Compound & Functional & Interfacial energy [J m⁻²] \\
\hline
YAg contact on AlGaN$_{2}$(10-10) & r2SCAN meta-GGA & -0.30 \\